Relaxed structures from a DFT study of interstitial C near the interface of SiO2 on 4H-SiC(11-20)

They can include metastable forms and reference structures, such as a clean host or a free molecule. Learned potentials proposed many of the starting structures, and made any amorphous part.

A periodic cell (C81H4O57Si106), relaxed in r2SCAN:
248
Lattice="10.6618 0 0 0 10.0772 0 0.455 0.5969 26.1351" pbc="T T T"
C 8.139 2.154 0.497
Si 2.841 0.19 0.597
C 2.858 2.111 0.57
C 4.595 7.111 0.632
Si 6.384 7.66 0.638
C 6.457 9.557 0.588
Si 8.158 0.253 0.674
Si 4.611 5.221 0.703
C 10.094 7.258 0.686
C 1.122 9.549 0.723
Si 1.056 2.669 0.755
Si 6.366 2.761 0.752
C 0.973 4.564 0.761
C 6.377 4.632 0.805
Si 9.963 5.389 0.772
Si 1.217 7.704 0.843
Si 5.481 0.187 2.137
Si 9.057 2.78 2.112
Si 0.162 0.207 2.194
C 0.153 2.091 2.245
C 5.496 2.076 2.241
Si 3.732 2.701 2.17
C 3.726 4.585 2.228
C 7.322 7.145 2.192
Si 3.768 7.743 2.22
Si 9.09 7.811 2.166
C 3.71 9.648 2.171
C 9.048 9.702 2.188
C 9.072 4.664 2.266
Si 1.951 5.196 2.269
Si 7.293 5.26 2.299
C 2.03 7.066 2.322
Si 2.838 0.193 3.727
Si 8.14 0.285 3.694
C 2.827 2.086 3.724
C 8.159 2.155 3.682
C 4.694 7.126 3.727
C 9.956 7.157 3.707
Si 6.437 7.768 3.736
C 1.062 9.633 3.737
C 6.392 9.654 3.696
Si 1.044 2.713 3.779
Si 6.383 2.73 3.768
C 1.052 4.597 3.801
C 6.401 4.616 3.816
Si 4.628 5.227 3.772
Si 9.945 5.25 3.825
Si 1.095 7.742 3.778
Si 9.009 7.932 5.129
C 2.091 7.097 5.233
C 9.004 9.766 5.222
Si 0.162 0.203 5.273
Si 5.5 0.19 5.266
C 0.16 2.081 5.304
C 5.5 2.08 5.3
Si 3.721 2.698 5.279
Si 9.04 2.705 5.285
C 3.731 4.582 5.303
Si 1.961 5.207 5.318
C 7.31 7.152 5.316
Si 3.809 7.74 5.254
C 3.733 9.631 5.268
C 9.07 4.593 5.374
Si 7.301 5.241 5.358
C 10.214 7.452 6.361
Si 1.275 7.764 6.725
Si 2.845 0.183 6.821
Si 8.126 0.173 6.823
C 2.834 2.063 6.822
C 8.136 2.058 6.835
C 4.607 7.105 6.831
C 1.067 9.642 6.816
C 6.357 9.62 6.829
Si 1.052 2.657 6.852
Si 6.365 2.693 6.855
C 1.081 4.536 6.856
C 6.37 4.585 6.868
Si 4.596 5.209 6.854
Si 6.37 7.734 6.86
Si 9.951 5.011 7.013
C 9.764 6.736 7.406
C 10.783 2.024 8.392
C 5.464 2.058 8.395
Si 8.986 2.611 8.424
Si 3.687 2.683 8.38
C 3.692 4.572 8.394
Si 1.909 5.201 8.398
Si 7.217 5.172 8.435
C 1.916 7.1 8.359
Si 3.701 7.715 8.379
C 3.688 9.604 8.376
C 8.989 9.565 8.375
Si 5.461 10.24 8.383
Si 10.788 10.197 8.375
C 8.959 4.451 8.483
C 7.105 7.074 8.465
Si 8.824 7.686 8.582
C 2.775 2.042 9.903
Si 0.995 2.664 9.946
C 1.008 4.56 9.941
C 4.522 7.076 9.939
Si 0.987 7.703 9.913
C 0.991 9.592 9.929
C 6.31 9.595 9.941
Si 2.773 10.223 9.917
Si 8.092 10.207 9.943
C 8.091 2.006 9.959
Si 6.324 2.661 9.961
C 6.326 4.547 9.97
Si 4.554 5.183 9.951
Si 9.883 5.17 9.955
C 9.868 7.074 10.016
Si 6.272 7.708 9.979
Si 3.638 2.659 11.45
C 5.413 2.045 11.502
C 10.749 2.056 11.514
Si 8.974 2.66 11.488
C 3.659 4.54 11.481
C 9.001 4.548 11.495
Si 1.892 5.188 11.491
Si 7.223 5.181 11.498
C 1.873 7.081 11.465
C 7.231 7.081 11.484
Si 3.643 7.692 11.456
Si 9.005 7.709 11.537
C 3.641 9.583 11.469
C 8.976 9.592 11.483
Si 5.407 10.233 11.479
Si 10.754 10.231 11.48
C 2.703 2.013 12.929
C 4.602 7.014 12.924
C 8.051 2.023 13.023
Si 4.558 5.137 13.028
Si 9.911 5.204 13.009
Si 1.028 7.719 13.029
Si 6.338 7.716 12.989
C 0.961 9.596 13.023
C 6.267 9.608 13.012
Si 2.728 10.212 13.004
Si 8.047 10.206 13.014
Si 0.986 2.701 13.073
Si 6.297 2.666 13.063
C 6.341 4.548 13.051
C 1.044 4.599 13.068
C 9.911 7.087 13.064
Si 3.816 7.659 14.423
Si 3.529 2.572 14.458
Si 8.939 2.708 14.473
C 8.997 4.587 14.518
Si 7.247 5.278 14.53
C 7.219 7.139 14.535
C 2.035 7.186 14.548
C 3.683 9.501 14.498
C 8.948 9.538 14.498
Si 10.66 10.195 14.529
C 5.317 2.018 14.589
C 10.686 2.015 14.6
C 3.684 4.476 14.612
Si 1.952 5.304 14.62
Si 8.978 7.682 14.58
Si 5.409 10.202 14.604
H 8.462 9.93 15.399
H 2.828 2.056 15.649
O 0.921 5.041 15.85
O 4.715 7.243 15.763
O 3.019 9.46 15.824
O 5.43 2.674 15.904
O 6.395 4.986 15.893
O 9.65 6.902 15.909
O 0.521 9.443 15.883
O 6.156 9.447 15.862
O 8.427 2.308 15.998
O 0.316 2.412 16.005
Si 4.945 4.266 16.013
Si 9.975 5.293 15.954
Si 6.252 7.799 16.001
Si 1.745 8.385 15.976
Si 9.668 2.776 16.966
O 9.575 4.394 17.256
O 4.312 4.61 17.447
O 1.632 7.58 17.361
O 6.911 7.47 17.451
O 9.693 2.03 18.364
Si 7.156 8.138 18.92
Si 4.546 4.278 19.002
Si 1.725 7.794 18.956
O 8.604 8.886 18.955
O 5.852 9.082 19.135
O 3.312 8.024 19.202
O 4.046 2.789 19.293
O 0.633 8.935 19.345
O 6.117 4.356 19.354
O 3.67 10.418 19.631
Si 4.401 9.024 19.843
Si 9.31 2.104 19.929
O 3.723 5.294 19.924
O 1.392 6.49 19.865
Si 9.831 9.21 19.989
O 7.759 2.465 20.139
O 1.723 2.034 20.244
O 7.195 7.115 20.163
Si 3.308 1.747 20.25
O 9.671 0.652 20.494
Si 6.881 3.718 20.634
O 10.16 3.198 20.753
Si 2.453 5.713 20.823
Si 0.989 2.99 21.319
O 7.76 4.88 21.314
O 1.716 4.426 21.441
O 9.723 8.373 21.358
O 4.611 8.641 21.397
Si 7.187 6.359 21.593
O 5.812 3.272 21.738
O 3.731 1.789 21.807
O 3.027 6.622 22.04
O 5.665 6.344 22.159
Si 4.43 7.369 22.378
Si 5.021 2.225 22.657
O 8.114 7.012 22.746
O 1.034 2.296 22.793
Si 9.004 8.36 22.798
O 5.934 0.945 22.96
O 8.021 9.6 23.104
Si 7.227 0.689 23.895
O 8.108 2.057 23.904
O 4.466 7.917 23.893
O 10.168 8.307 23.928
O 4.571 2.918 24.032
O 10.077 3.802 24.031
Si 0.89 3.152 24.156
O 2.259 4.038 24.327
O 7.626 4.595 24.419
Si 8.677 3.334 24.724
Si 3.675 3.693 25.111
O 7.497 7.45 25.449
Si 4.01 8.383 25.355
Si 10.345 9.015 25.362
O 6.511 10.498 25.354
O 4.356 5.122 25.518
Si 7.808 5.824 25.492
O 1.009 9.993 25.492
O 3.916 10.023 25.459
O 9.188 10.149 25.488
O 0.787 2.482 25.631
H 6.049 2.918 25.726
O 9.415 5.668 25.677
O 2.517 7.777 25.661
H 1.953 5.557 26.025

A periodic cell (C81H4O57Si106), relaxed in r2SCAN:
248
Lattice="10.6618 0 0 0 10.0772 0 0.455 0.5969 26.1351" pbc="T T T"
C 8.107 2.113 0.505
Si 2.813 0.157 0.601
C 2.829 2.079 0.571
C 4.558 7.078 0.649
Si 6.349 7.623 0.648
C 6.425 9.519 0.598
Si 8.125 0.21 0.696
Si 1.025 2.634 0.748
Si 4.577 5.189 0.703
C 10.056 7.221 0.724
C 1.093 9.513 0.724
Si 6.334 2.724 0.752
C 0.938 4.532 0.758
C 6.342 4.596 0.799
Si 9.925 5.352 0.766
Si 1.181 7.67 0.871
Si 5.456 0.151 2.145
Si 9.024 2.726 2.118
Si 0.132 0.167 2.185
C 5.465 2.039 2.242
C 0.124 2.051 2.237
Si 3.701 2.67 2.17
C 3.689 4.554 2.224
C 7.275 7.107 2.207
Si 3.724 7.716 2.238
Si 9.052 7.769 2.217
C 3.682 9.62 2.177
C 9.021 9.656 2.212
C 9.031 4.618 2.251
Si 1.918 5.17 2.264
Si 7.253 5.223 2.292
C 1.986 7.04 2.357
Si 2.809 0.17 3.728
Si 8.137 0.189 3.745
C 2.798 2.064 3.73
C 8.134 2.08 3.7
C 1.035 9.604 3.729
C 6.369 9.613 3.707
Si 1.016 2.697 3.76
Si 6.355 2.681 3.767
C 1.02 4.562 3.785
C 6.352 4.573 3.798
Si 4.584 5.204 3.764
Si 9.91 5.207 3.792
C 4.614 7.103 3.764
C 9.917 7.11 3.77
Si 1.035 7.71 3.817
Si 6.383 7.732 3.752
Si 0.126 0.269 5.196
Si 5.484 0.162 5.268
C 0.112 2.127 5.279
C 5.476 2.056 5.304
Si 3.707 2.698 5.276
Si 8.998 2.701 5.272
C 3.708 4.571 5.301
C 9.001 4.567 5.305
Si 1.929 5.145 5.307
Si 7.236 5.213 5.327
C 1.941 7.033 5.313
C 7.252 7.111 5.299
Si 3.704 7.713 5.308
Si 9.03 7.721 5.306
C 3.704 9.607 5.267
C 9.042 9.628 5.3
Si 8.131 0.188 6.846
Si 2.89 0.262 6.788
C 2.838 2.125 6.829
C 8.133 2.078 6.837
C 9.841 6.998 6.839
C 4.588 7.098 6.839
Si 6.364 7.732 6.843
C 6.354 9.619 6.822
C 1.052 10.13 6.773
Si 1.001 2.636 6.891
Si 6.355 2.687 6.855
C 1.021 4.558 6.876
C 6.355 4.579 6.863
Si 9.864 5.133 6.861
Si 4.582 5.202 6.855
Si 1.029 7.28 6.892
C 0.744 8.921 7.348
C 5.47 2.058 8.399
Si 3.703 2.692 8.391
Si 8.995 2.7 8.42
C 3.716 4.56 8.402
C 8.998 4.575 8.411
Si 7.236 5.222 8.404
C 7.246 7.116 8.386
Si 3.697 7.713 8.376
Si 9.032 7.744 8.386
C 3.66 9.617 8.358
C 8.969 9.645 8.394
Si 5.46 10.242 8.379
Si 10.755 0.198 8.453
C 10.749 2.116 8.482
Si 1.938 5.127 8.453
C 1.969 6.986 8.468
C 2.783 2.073 9.911
C 6.355 4.585 9.946
Si 4.585 5.215 9.943
Si 9.914 5.217 9.933
C 4.59 7.109 9.91
C 9.922 7.117 9.921
Si 1.03 7.745 9.933
Si 6.363 7.736 9.924
C 6.327 9.622 9.931
Si 2.782 10.261 9.928
Si 8.099 10.26 9.935
C 8.102 2.073 9.953
Si 0.994 2.701 9.993
Si 6.337 2.694 9.955
C 1.024 4.573 9.983
C 1.02 9.65 9.985
Si 3.66 2.691 11.45
Si 3.696 7.725 11.44
C 5.435 2.077 11.497
Si 8.995 2.702 11.485
C 3.692 4.574 11.476
C 9.031 4.592 11.47
Si 1.926 5.228 11.503
Si 7.254 5.218 11.477
C 1.921 7.12 11.477
C 7.277 7.115 11.452
Si 9.048 7.748 11.468
C 3.673 9.614 11.465
C 9 9.634 11.468
Si 5.433 10.261 11.471
Si 10.781 10.273 11.514
C 10.762 2.09 11.554
C 2.729 2.046 12.931
C 4.644 7.048 12.913
C 8.076 2.059 13.017
C 6.374 4.582 13.034
Si 4.593 5.171 13.021
Si 9.946 5.243 12.988
C 9.948 7.126 13.016
Si 6.379 7.75 12.965
Si 1.069 7.756 13.03
C 0.993 9.63 13.047
C 6.3 9.64 13.003
Si 2.758 10.243 13.005
Si 8.079 10.238 13.005
Si 1.012 2.737 13.093
Si 6.324 2.699 13.055
C 1.077 4.635 13.074
Si 3.851 7.69 14.413
Si 3.561 2.605 14.456
Si 8.967 2.742 14.464
C 9.031 4.622 14.497
Si 7.281 5.311 14.513
C 7.256 7.171 14.513
Si 9.015 7.714 14.543
C 3.716 9.532 14.495
C 8.982 9.569 14.489
Si 10.692 10.228 14.546
C 5.348 2.05 14.583
C 10.714 2.048 14.617
C 3.719 4.509 14.607
Si 1.985 5.338 14.623
C 2.069 7.217 14.551
Si 5.443 10.231 14.597
H 8.484 9.943 15.392
H 2.86 2.094 15.65
O 4.752 7.271 15.751
O 3.049 9.493 15.82
O 5.464 2.704 15.898
O 6.429 5.018 15.877
O 0.954 5.066 15.852
Si 10.008 5.324 15.936
O 9.695 6.935 15.87
O 0.549 9.473 15.901
O 6.194 9.475 15.854
O 0.326 2.442 16.026
O 8.436 2.354 15.985
Si 4.981 4.296 16.006
Si 6.289 7.827 15.985
Si 1.777 8.417 15.978
Si 9.668 2.817 16.966
O 9.588 4.438 17.242
O 4.347 4.626 17.443
O 6.936 7.488 17.439
O 1.663 7.602 17.359
O 9.661 2.066 18.361
Si 7.165 8.128 18.922
Si 4.555 4.262 18.995
Si 1.738 7.781 18.957
O 8.612 8.874 18.973
O 3.322 8.002 19.226
O 5.859 9.067 19.151
O 4.035 2.776 19.269
O 6.123 4.32 19.361
O 0.643 8.913 19.363
O 3.672 10.403 19.624
O 1.398 6.461 19.842
Si 9.306 2.101 19.932
O 3.735 5.274 19.924
Si 4.407 9.012 19.857
Si 9.842 9.2 20.002
Si 3.301 1.736 20.232
O 1.715 2.022 20.229
O 7.753 2.431 20.177
O 7.196 7.086 20.152
O 9.695 0.65 20.479
O 10.157 3.199 20.75
Si 6.874 3.69 20.652
Si 2.457 5.694 20.81
Si 0.987 2.978 21.309
O 7.748 4.858 21.326
O 1.722 4.408 21.434
O 9.725 8.378 21.38
O 4.608 8.64 21.416
Si 7.178 6.34 21.587
O 3.718 1.777 21.791
O 5.798 3.254 21.754
O 3.018 6.612 22.027
O 5.657 6.338 22.158
Si 4.417 7.357 22.382
Si 5 2.201 22.658
O 8.107 6.989 22.74
O 1.02 2.279 22.781
Si 8.99 8.338 22.81
O 5.907 0.918 22.967
O 7.999 9.571 23.119
Si 7.197 0.657 23.904
O 8.084 2.021 23.912
O 4.43 7.881 23.906
O 4.537 2.884 24.034
O 10.049 3.767 24.034
O 10.138 8.265 23.955
Si 0.865 3.122 24.15
O 2.229 4.013 24.33
O 7.597 4.556 24.42
Si 8.65 3.298 24.729
Si 3.644 3.663 25.111
Si 3.973 8.346 25.37
Si 10.312 8.974 25.388
O 6.484 10.467 25.364
O 4.325 5.092 25.517
Si 7.773 5.792 25.488
O 7.455 7.416 25.453
O 0.985 9.943 25.496
O 3.883 9.986 25.465
O 9.164 10.113 25.512
O 0.765 2.442 25.621
H 6.018 2.88 25.725
O 9.383 5.649 25.664
O 2.485 7.736 25.693
H 1.916 5.525 26.02

A periodic cell (C81H4O57Si106), relaxed in r2SCAN:
248
Lattice="10.6618 0 0 0 10.0772 0 0.455 0.5969 26.1351" pbc="T T T"
C 8.103 2.106 0.499
Si 2.804 0.149 0.61
C 2.822 2.071 0.573
Si 6.342 7.617 0.649
C 6.418 9.513 0.599
Si 8.12 0.203 0.692
Si 6.328 2.717 0.749
Si 4.57 5.181 0.706
C 4.551 7.071 0.653
C 10.051 7.213 0.728
C 1.087 9.506 0.745
Si 1.019 2.627 0.754
C 0.933 4.524 0.761
C 6.336 4.588 0.797
Si 9.921 5.345 0.763
Si 1.175 7.662 0.884
Si 5.445 0.142 2.147
Si 9.019 2.724 2.107
Si 0.127 0.163 2.212
C 0.119 2.048 2.247
C 5.457 2.031 2.239
Si 3.695 2.663 2.171
C 3.683 4.546 2.226
C 9.028 4.616 2.245
C 7.268 7.1 2.209
Si 3.717 7.707 2.244
Si 9.046 7.759 2.218
C 3.673 9.61 2.185
C 9.016 9.645 2.207
Si 1.91 5.156 2.273
Si 7.248 5.216 2.29
C 1.98 7.026 2.372
Si 2.805 0.161 3.742
Si 8.114 0.198 3.718
C 2.797 2.055 3.732
C 8.115 2.067 3.664
C 6.354 9.604 3.709
Si 1.014 2.674 3.78
Si 6.347 2.679 3.759
C 1.016 4.558 3.801
C 6.346 4.569 3.795
Si 4.577 5.195 3.768
Si 9.907 5.193 3.794
C 4.607 7.092 3.77
C 9.913 7.102 3.783
Si 1.037 7.708 3.83
Si 6.375 7.722 3.754
C 1.03 9.597 3.754
Si 8.993 2.618 5.237
Si 8.989 7.811 5.25
Si 0.141 0.17 5.289
Si 5.474 0.162 5.275
C 0.13 2.041 5.304
C 5.475 2.057 5.301
Si 3.7 2.686 5.281
C 8.982 4.479 5.257
C 3.695 4.577 5.304
Si 1.913 5.181 5.33
Si 7.242 5.191 5.325
C 7.261 7.095 5.304
Si 3.705 7.716 5.312
C 3.701 9.604 5.282
C 8.997 9.677 5.261
C 1.908 7.097 5.377
Si 2.853 0.185 6.835
Si 8.119 0.181 6.835
C 2.852 2.047 6.829
C 8.12 2.054 6.824
C 1.099 4.434 6.831
Si 9.899 4.733 6.828
C 4.599 7.105 6.847
Si 6.375 7.725 6.848
C 6.355 9.613 6.83
C 1.069 9.7 6.846
Si 1.069 2.598 6.85
Si 6.351 2.69 6.85
C 6.35 4.581 6.858
Si 4.574 5.21 6.855
C 9.911 7.545 6.857
Si 1.121 7.846 6.918
C 10.213 6.316 7.362
Si 10.801 0.193 8.406
C 5.471 2.077 8.399
C 10.794 2.064 8.409
Si 8.985 2.61 8.421
Si 3.692 2.707 8.379
C 8.957 4.449 8.432
C 3.676 4.594 8.387
Si 1.866 5.232 8.372
Si 7.245 5.197 8.394
C 1.961 7.139 8.418
C 7.289 7.112 8.386
Si 3.729 7.742 8.394
C 3.706 9.626 8.386
C 8.991 9.712 8.423
Si 5.474 10.259 8.386
Si 9.022 7.86 8.493
C 2.789 2.076 9.904
Si 1.013 2.713 9.949
C 1.021 4.602 9.931
C 6.352 4.595 9.94
Si 4.576 5.216 9.926
Si 9.915 5.242 9.866
C 4.608 7.109 9.916
Si 1.04 7.748 9.948
Si 6.378 7.734 9.93
C 1.018 9.637 9.942
C 6.344 9.624 9.933
Si 2.798 10.26 9.923
C 8.099 2.064 9.973
Si 6.339 2.707 9.953
C 9.918 7.148 9.967
Si 8.103 10.278 9.971
Si 3.664 2.697 11.443
C 9.041 4.609 11.447
Si 3.708 7.728 11.441
C 5.439 2.083 11.493
C 10.773 2.102 11.516
Si 9.004 2.723 11.479
C 3.69 4.579 11.465
Si 1.922 5.227 11.475
Si 7.262 5.224 11.47
C 1.933 7.12 11.473
C 7.285 7.122 11.461
Si 9.052 7.761 11.504
C 3.677 9.619 11.466
C 9.006 9.644 11.486
Si 5.439 10.267 11.471
Si 10.782 10.28 11.488
C 2.733 2.052 12.923
C 4.649 7.053 12.914
C 8.083 2.071 13.013
C 6.376 4.589 13.027
Si 4.595 5.176 13.011
Si 9.946 5.25 12.973
C 9.957 7.133 13.035
Si 1.075 7.761 13.027
Si 6.383 7.757 12.969
C 0.998 9.638 13.024
C 6.304 9.649 13.004
Si 2.763 10.25 13.002
Si 8.082 10.252 13.014
Si 1.016 2.745 13.071
Si 6.329 2.707 13.051
C 1.078 4.64 13.053
Si 3.564 2.61 14.449
Si 3.856 7.696 14.412
Si 8.972 2.753 14.458
C 9.035 4.631 14.49
Si 7.284 5.317 14.508
C 2.075 7.223 14.545
C 7.26 7.178 14.516
C 3.72 9.538 14.495
C 8.986 9.578 14.494
Si 10.697 10.236 14.53
C 5.353 2.056 14.579
C 10.718 2.055 14.598
C 3.721 4.514 14.598
Si 1.989 5.343 14.606
Si 9.02 7.721 14.556
Si 5.446 10.238 14.597
H 8.5 9.957 15.401
H 2.864 2.096 15.641
O 4.754 7.275 15.749
O 0.957 5.071 15.834
O 3.059 9.493 15.823
O 5.464 2.71 15.894
O 6.43 5.022 15.871
Si 10.012 5.329 15.93
O 9.695 6.94 15.883
O 0.561 9.482 15.882
O 6.195 9.48 15.854
O 0.337 2.446 16.008
O 8.447 2.358 15.98
Si 4.982 4.302 16
Si 6.29 7.832 15.986
Si 1.783 8.42 15.974
Si 9.682 2.818 16.958
O 9.602 4.438 17.236
O 4.347 4.629 17.437
O 6.934 7.489 17.441
O 1.66 7.609 17.355
O 9.679 2.067 18.353
Si 7.165 8.126 18.925
Si 4.551 4.266 18.99
Si 1.737 7.783 18.955
O 8.613 8.87 18.975
O 3.32 8.007 19.224
O 5.86 9.065 19.157
O 4.021 2.784 19.267
O 6.119 4.317 19.358
O 0.641 8.914 19.363
O 3.681 10.408 19.621
O 1.398 6.462 19.838
Si 9.31 2.103 19.922
O 3.737 5.284 19.918
Si 4.406 9.013 19.859
Si 9.841 9.2 20.003
Si 3.298 1.736 20.231
O 1.71 2.012 20.231
O 7.757 2.435 20.158
O 7.195 7.083 20.154
O 9.692 0.652 20.474
Si 6.873 3.686 20.645
O 10.158 3.199 20.747
Si 2.457 5.694 20.806
Si 0.986 2.974 21.309
O 7.743 4.854 21.325
O 1.727 4.403 21.426
O 9.727 8.381 21.383
O 4.601 8.64 21.418
Si 7.176 6.337 21.59
O 5.803 3.242 21.749
O 3.714 1.778 21.79
O 3.016 6.608 22.026
O 5.657 6.341 22.163
Si 4.413 7.356 22.384
Si 4.997 2.197 22.657
O 8.113 6.982 22.739
O 1.016 2.277 22.782
Si 8.991 8.335 22.812
O 5.899 0.91 22.969
O 7.992 9.563 23.118
Si 7.191 0.649 23.904
O 8.077 2.013 23.907
O 4.418 7.878 23.91
O 4.535 2.884 24.032
O 10.043 3.76 24.034
O 10.139 8.264 23.958
Si 0.859 3.116 24.153
O 2.224 4.007 24.331
O 7.592 4.55 24.418
Si 8.643 3.291 24.725
Si 3.639 3.655 25.112
Si 3.965 8.341 25.376
Si 10.307 8.968 25.394
O 6.477 10.461 25.366
O 4.317 5.085 25.519
Si 7.768 5.785 25.486
O 7.447 7.41 25.453
O 0.973 9.944 25.518
O 3.874 9.98 25.473
O 9.152 10.102 25.508
O 0.758 2.438 25.626
H 6.013 2.873 25.722
O 9.379 5.646 25.66
O 2.477 7.731 25.704
H 1.916 5.516 26.026

A periodic cell (C81H4O57Si106, charge +1, net moment 1 μB), relaxed in r2SCAN:
248
Lattice="10.6618 0 0 0 10.0772 0 0.455 0.5969 26.1351" pbc="T T T"
C 8.123 2.143 0.495
Si 2.834 0.186 0.572
C 2.846 2.108 0.558
C 4.575 7.105 0.644
Si 6.366 7.651 0.638
C 6.447 9.546 0.582
Si 8.144 0.242 0.677
Si 1.044 2.673 0.727
Si 6.351 2.754 0.736
Si 4.593 5.217 0.691
C 10.074 7.254 0.723
C 1.112 9.543 0.687
C 0.956 4.569 0.753
C 6.358 4.624 0.791
Si 9.942 5.386 0.758
Si 1.198 7.702 0.869
Si 0.15 0.209 2.129
Si 5.48 0.18 2.121
Si 3.717 2.7 2.15
Si 9.039 2.762 2.099
C 0.141 2.093 2.22
C 5.48 2.067 2.231
C 3.702 4.583 2.217
C 9.047 4.652 2.248
C 7.292 7.135 2.204
Si 3.743 7.743 2.227
Si 9.067 7.802 2.209
C 3.707 9.647 2.152
C 9.045 9.691 2.198
Si 1.934 5.207 2.26
Si 7.267 5.252 2.282
C 2.002 7.076 2.369
Si 2.841 0.202 3.69
Si 8.153 0.223 3.719
C 2.809 2.094 3.716
C 8.147 2.115 3.689
Si 1.032 2.746 3.737
Si 6.403 7.753 3.744
C 1.054 9.646 3.667
C 6.407 9.636 3.682
Si 6.367 2.712 3.751
C 1.035 4.613 3.793
C 6.364 4.601 3.794
Si 4.594 5.227 3.756
Si 9.92 5.245 3.788
C 4.628 7.122 3.761
C 9.929 7.146 3.776
Si 1.044 7.752 3.819
Si 0.089 0.34 5.07
Si 5.542 0.184 5.232
C 3.799 9.623 5.202
C 5.489 2.078 5.29
C 0.107 2.171 5.252
Si 3.715 2.72 5.255
Si 8.995 2.743 5.26
C 3.702 4.6 5.301
C 9.011 4.61 5.315
Si 1.925 5.206 5.329
Si 7.241 5.236 5.325
C 7.266 7.134 5.306
Si 3.727 7.734 5.3
Si 9.046 7.751 5.311
C 9.051 9.658 5.296
C 1.924 7.128 5.376
C 1.287 9.978 6.372
Si 3.044 0.246 6.727
Si 8.132 0.192 6.845
C 2.841 2.104 6.813
C 8.134 2.082 6.825
Si 1.018 2.655 6.844
Si 6.353 2.694 6.847
C 4.589 7.104 6.843
Si 6.365 7.734 6.844
C 6.363 9.625 6.82
C 1.024 4.56 6.88
C 6.356 4.583 6.861
Si 4.583 5.207 6.854
Si 9.886 5.171 6.868
C 9.877 7.066 6.874
Si 1.029 7.467 6.98
C 0.763 9.247 7.329
C 3.664 9.603 8.348
C 10.771 2.024 8.409
C 5.466 2.053 8.393
Si 3.699 2.684 8.389
Si 8.993 2.681 8.396
C 3.706 4.555 8.399
C 9.008 4.562 8.407
Si 7.229 5.199 8.409
C 7.225 7.092 8.395
Si 3.698 7.701 8.386
Si 8.988 7.707 8.421
C 8.896 9.603 8.444
Si 5.466 10.237 8.384
Si 1.928 5.133 8.451
C 1.95 7.002 8.49
Si 10.609 10.24 8.626
C 2.778 2.046 9.903
C 8.102 2.054 9.943
C 6.348 4.566 9.949
Si 4.574 5.193 9.949
Si 9.901 5.188 9.947
C 4.575 7.088 9.92
C 9.905 7.088 9.943
Si 6.344 7.713 9.941
C 6.293 9.602 9.948
Si 2.769 10.236 9.921
Si 0.999 2.661 9.976
Si 6.329 2.679 9.957
C 1.01 4.538 9.971
Si 1.019 7.691 9.987
C 0.991 9.595 10.021
Si 8.048 10.239 9.979
C 5.425 2.053 11.496
C 10.754 2.059 11.537
Si 3.651 2.666 11.455
Si 8.983 2.678 11.491
C 3.68 4.547 11.478
C 9.018 4.565 11.478
Si 1.912 5.185 11.514
Si 7.24 5.194 11.489
C 1.909 7.079 11.504
C 7.259 7.091 11.464
Si 3.682 7.697 11.456
Si 9.028 7.72 11.494
C 3.642 9.588 11.465
C 8.975 9.608 11.491
Si 5.403 10.239 11.486
Si 10.753 10.242 11.558
C 2.716 2.02 12.931
C 4.626 7.023 12.924
C 8.063 2.034 13.019
C 6.359 4.558 13.039
Si 4.577 5.145 13.032
Si 9.93 5.216 13.003
C 9.931 7.1 13.033
Si 6.36 7.725 12.982
C 6.275 9.617 13.012
Si 2.739 10.218 13.016
Si 8.054 10.214 13.03
Si 0.999 2.71 13.096
Si 6.31 2.676 13.064
C 1.06 4.604 13.08
Si 1.051 7.724 13.058
C 0.974 9.601 13.069
Si 3.834 7.665 14.429
Si 3.546 2.58 14.463
Si 8.952 2.718 14.473
C 9.015 4.597 14.506
Si 7.265 5.287 14.525
C 7.238 7.146 14.525
C 3.697 9.508 14.503
C 8.96 9.545 14.508
C 5.334 2.025 14.589
C 10.699 2.022 14.618
C 3.703 4.483 14.612
Si 1.972 5.31 14.637
C 2.053 7.19 14.567
Si 8.995 7.688 14.564
Si 5.422 10.208 14.612
Si 10.671 10.203 14.571
H 8.465 9.915 15.414
H 2.838 2.063 15.649
O 4.736 7.248 15.761
O 3.025 9.473 15.822
O 5.443 2.678 15.902
O 0.937 5.038 15.859
O 6.413 4.99 15.883
O 9.678 6.908 15.883
O 0.528 9.445 15.919
O 6.176 9.452 15.861
O 8.425 2.322 15.99
O 0.314 2.423 16.02
Si 4.964 4.271 16.019
Si 9.991 5.297 15.952
Si 6.273 7.804 16.003
Si 1.76 8.391 15.998
Si 9.657 2.787 16.975
O 9.57 4.407 17.25
O 4.326 4.609 17.448
O 6.929 7.47 17.449
O 1.65 7.576 17.373
O 9.666 2.032 18.364
Si 7.161 8.128 18.929
Si 4.549 4.26 19.005
Si 1.731 7.779 18.972
O 8.609 8.872 18.966
O 5.852 9.066 19.142
O 3.319 7.997 19.223
O 4.061 2.763 19.277
O 6.119 4.345 19.358
O 0.639 8.92 19.358
O 3.659 10.396 19.631
Si 9.3 2.091 19.935
O 3.713 5.262 19.928
O 1.387 6.469 19.865
Si 4.403 9.009 19.855
Si 9.836 9.197 20
Si 3.304 1.734 20.236
O 1.722 2.036 20.224
O 7.748 2.442 20.157
O 7.194 7.098 20.166
O 9.678 0.642 20.494
Si 6.876 3.704 20.641
O 10.153 3.19 20.748
Si 2.447 5.694 20.825
Si 0.984 2.98 21.307
O 7.756 4.863 21.324
O 9.724 8.364 21.372
O 4.614 8.633 21.412
O 1.704 4.415 21.452
Si 7.181 6.342 21.595
O 5.799 3.266 21.741
O 3.719 1.778 21.797
O 3.022 6.608 22.038
O 5.66 6.331 22.166
Si 4.423 7.353 22.379
Si 5.007 2.212 22.647
O 1.023 2.28 22.782
O 8.104 6.995 22.754
Si 8.995 8.341 22.805
O 5.921 0.933 22.956
O 8.018 9.585 23.117
Si 7.213 0.676 23.886
O 8.099 2.041 23.902
O 4.443 7.886 23.904
O 4.555 2.9 24.028
O 10.065 3.796 24.027
O 10.146 8.271 23.951
Si 0.877 3.14 24.137
O 2.241 4.034 24.324
O 7.611 4.58 24.415
Si 8.665 3.323 24.709
Si 3.661 3.689 25.093
O 7.473 7.445 25.45
Si 3.99 8.367 25.358
Si 10.334 8.996 25.37
O 3.904 10.007 25.445
O 6.504 10.491 25.353
O 4.339 5.118 25.509
Si 7.79 5.82 25.475
O 1.016 9.957 25.462
O 9.197 10.145 25.505
O 0.777 2.469 25.616
H 6.033 2.903 25.714
O 9.399 5.678 25.661
O 2.507 7.754 25.704
H 1.935 5.566 26.017
